Y2VO5 (space group #19) by r2SCAN+U -> energy of formation -3.4 eV per atom
V12Cu3Ga4AlN4 (space group R3) by GGA-PBEsol -> energy of formation -0.7 eV per atom
InAlTeSe (space group #160) by optB86b-vdW -> energy of formation -0.4 eV per atom
Al2NbVTe6 (space group #156) by r2SCAN+rVV10 -> energy of formation -0.5 eV per atom
Na2CuP (space group #63) by r2SCAN+rVV10 -> energy of formation -0.4 eV per atom
Ga2NbO5 (space group #33) by r²SCAN -> energy of formation -2.3 eV per atom
FeSc2TaS6 (space group #162) by r2SCAN+rVV10 -> energy of formation -1.5 eV per atom
B6As (space group #166) by r2SCAN+rVV10 -> energy of formation -0.2 eV per atom
Pt2CoAl (space group #123) by r²SCAN -> energy of formation -0.7 eV per atom
Rh2WO6 (space group #162) by r2SCANh -> energy of formation -1.5 eV per atom
Ni2Sb2Se5 (space group P21/m) by r2SCAN+rVV10 -> energy of formation -0.3 eV per atom
LaBi3O6 (space group I-42m) by r2SCAN+rVV10 -> energy of formation -2.0 eV per atom
Au2UTe6 (space group I4/mmm) by r2SCAN+rVV10 -> energy of formation -0.3 eV per atom
SnRu2Se4 (space group #227) by r2SCAN+rVV10 -> energy of formation -0.3 eV per atom
Zr2GeN4 (space group Pnma) by r²SCAN -> energy of formation -1.0 eV per atom
TiWSn2 (space group #164) by r²SCAN -> energy of formation -0.1 eV per atom
Ca2RuO5 (space group #14) by r2SCAN+rVV10 -> energy of formation -2.2 eV per atom
Bi2VO4 (space group #10) by r2SCAN+U+rVV10 -> energy of formation -1.6 eV per atom
Si3O4N2H2 (space group #121) by r2SCAN+rVV10 -> energy of formation -2.0 eV per atom
Al2NbO5 (space group P21/c) by r²SCAN -> energy of formation -3.1 eV per atom
BNH3F3 (space group #8) by r2SCAN+rVV10 -> energy of formation -1.9 eV per atom [measured: BNH3F3 (Pbca): formation enthalpy = -1353.9 kJ/mol (single crystal, 298 K)]
CoScVS4 (space group #8) by r2SCAN+rVV10 -> energy of formation -1.3 eV per atom
NiBSb2 (space group #115) by r2SCAN+rVV10 -> energy of formation -0.1 eV per atom
CuAu2GeP2 (space group Pc) by r2SCAN+rVV10 -> energy of formation 0.0 eV per atom